First-principles data

Ca on Al's site next to Hf on Al's site in wurtzite AlN (P63mc) was studied in hybrid DFT (HSE06), where its pairing energy (> 0 is attractive) for Ca_Al^{•} + Hf_Al^{•} → (Ca_Al-Hf_Al)^{••} equals -0.09 eV, its pairing energy (> 0 is attractive) for Ca_Al^{×} + Hf_Al^{•} → (Ca_Al-Hf_Al)^{•} equals 0.21 eV, its pairing energy (> 0 is attractive) for Ca_Al′ + Hf_Al^{•} → (Ca_Al-Hf_Al)^{×} equals 0.61 eV and its pairing energy (> 0 is attractive) for Ca_Al′ + Hf_Al^{×} → (Ca_Al-Hf_Al)′ equals 0.21 eV. Within r2SCAN+rVV10, Ag2Ga2Te3S(001) surface (C2) (outermost layer half a layer of Te, subsurface Ag, from the bulk band edges) is found to have an ionization energy of 5.71 eV. Within DFT (r2SCAN), the (0001) surface of SmH3 (P-3c1) (ending in 3 H over H) (remark: 4f levels left out) is found to have a mean in-plane tensile surface stress of 1.1 N/m. cubic TiS2(111) surface (outermost layer half a layer of Ti, subsurface 4 S) was studied in DFT (r2SCAN), where its outward displacement of the outermost Ti atoms relative to the slab centre equals -0.47 angstrom. Within r2SCAN with HSE06 band edges, Li on Zn's site in Zn3(AsO4)2 (P21/c) (site 4e at 0.02 0.14 0.61) (remark: further charges may be stable) is found to have a number of unpaired electrons in the 0 charge state of 1 and a number of unpaired electrons in the -1 charge state of 0.00. Within DFT (r2SCAN), the (021) surface plane of YPdZn2 intermetallic (Cmcm) (outermost layer Y, subsurface Zn) is found to have an outward displacement of the outermost Y atoms relative to the slab centre of -0.24 angstrom. Within hybrid DFT (HSE06), O incorporated on the I sublattice (O_I) in rhenium iodide ReI3 (P21/m) (site 2e at 0.46 0.25 0.56) is found to have an ε(0/-) − Ev of 0.88 eV and an Ec − ε(0/-) of 0.46 eV. Within r2SCAN+rVV10, a neutral Te-site vacancy (V_Te) in yttrium molybdenum telluride YMo6Te8 (R-3) (site 6c at 0 0 0.24, Te-rich) is found to have an unrelaxed defect formation energy of 2.75 eV and a total moment difference (final − initial) of 0.0 Bohr magnetons. Within DFT (r2SCAN), Y on Hf's site next to Y on Zr's site in HfZrO4 (Pc) (an ordered alloy) (remark: the host may rearrange around Y_Hf–Y_Zr(+1)) is found to have an ε(+/0) − Ev of -0.01 eV. Within PBE0, an O–H defect pair (O_i–H_i) in α-Al2O3 (R-3c) is found to have an ε(2+/+) − Ev of 1.08 eV and an ε(+/-) − Ev of 3.91 eV. The (0001) surface of BaGaGe (P63/mmc) (ending in Ga over Ge) was studied in DFT (r2SCAN), where its electron work function equals 4.79 eV. Within hybrid DFT (HSE06), a vacancy–Sn defect pair (V_In–Sn_In) in cubic In2O3 (remark: the host may rearrange around Sn_In–v_In(+1)) is found to have a net spin magnetic moment ms at defect charge +1 of 1 Bohr magnetons. The (001) surface of X2-Y2SiO5 (C2/c) (ending in Y over O and O) was studied in DFT (r2SCAN), where its outward displacement of the outermost Y atoms relative to the slab centre equals -0.42 angstrom. Within DFT (r2SCAN), the (101) surface plane of indium oxide InO (I4/mmm) (outermost layer O, subsurface In) is found to have a surface energy σ of 0.68 J/m2. Tl incorporated on the Pb sublattice (Tl_Pb) in lead zirconium titanium oxide Pb4Zr3TiO12 (P1) (site 1a at 0.24 0.5 0.74, in the growth that favours it most) was studied in r2SCAN with HSE06 band edges, where its defect formation energy at mid-gap equals -0.17 eV. The (100) surface plane of PrCoGa intermetallic (Pnma) (outermost layer Pr, subsurface Co) was studied in DFT (r2SCAN) (remark: 4f moments left out), where its magnetic moment within the atomic spheres of the uppermost Co atoms equals 1.63 Bohr magnetons. Within DFT (r2SCAN), the (101) surface plane of calcium rhodium germanide CaRh2Ge2 (I4/mmm) (outermost layer Ca, subsurface Rh and, on the other side, outermost layer Rh, subsurface Ge) is found to have a surface energy averaged over both terminations of 1.58 J/m2 and an isotropic part of the mean tensile surface stress of 0.6 N/m. Within DFT (r2SCAN), the (021) surface plane of Pt3Cd intermetallic (Cmmm) (outermost layer Pt3Cd, subsurface Pt3Cd) is found to have a mean in-plane tensile surface stress of 4.3 N/m. An O-site vacancy (V_O) in ordered In1.5Ga0.5O3 (R-3) (site 18f at 0.02 0.2 0.4) was studied in DD-RSH-CAM (remark: further charges may be stable), where its ε(2+/+) − Ev equals 3.62 eV, its Ec − ε(2+/+) equals 0.48 eV, its ε(+/0) − Ev equals 3.70 eV and its Ec − ε(+/0) equals 0.39 eV. The (011) surface of Mg2Cu (Fddd) (ending in Mg over Cu) was studied in DFT (r2SCAN), where its surface energy σ equals 1.03 J/m2. A Ge-site vacancy (V_Ge) in GeIrSe (P21) (site 2a at 0.15 0 0.13, in the growth that favours it most) was studied in r2SCAN with HSE06 band edges (remark: further charges may be stable), where its charge-state +1 formation energy (EF at the VB maximum) equals 2.54 eV, its charge-state 0 formation energy (EF at the VB maximum) equals 2.81 eV and its charge-state -1 formation energy (EF at the VB maximum) equals 3.83 eV. Within DFT (r2SCAN), CuPtPSe2(010) surface (Cmc21) (outermost layer Cu, subsurface Se) is found to have a surface energy σ of 0.51 J/m2. An Al-on-La antisite (Al_La) in lanthanum aluminum oxide La3AlO6 (Cmc21) (site 8b at 0.19 0.39 0.04) was studied in r2SCAN with HSE06 band edges, where its zero-phonon line energy E_ZPL for capture of an electron by the defect with charge +2 equals 4.34 eV, its Franck–Condon shift for electron capture at charge +2 equals 3.54 eV, its average vibrational quantum for electron capture by a centre of charge +2 equals 59 meV, its Huang–Rhys factor S (lower bound, electron capture, q = +2) equals 59.6 and its classical energy barrier to non-radiative electron capture by the defect in charge state +2 equals 0.04 eV. The (110) surface of MgAl2SiN4 (I-42m) (ending in N over 2 Al, from the bulk band edges) was studied in DFT (r2SCAN), where its CBM depth below vacuum equals 2.69 eV.